Calculated properties

According to r²SCAN, Cu2ZrO4 (P2, #3) has a formation energy of -2.00 eV/atom.
According to r²SCAN, HfSb (P213, #198) has a formation energy of -0.61 eV/atom.